* tetragonal CaCo4N4Sr in No. 97: HSEsol (remark: doubtful: the cell and its end members may not have kept one structure) ΔE_mix vs. I4/mcm SrCo2N2 and I4/mcm CaCo2N2 5.929 meV atom⁻¹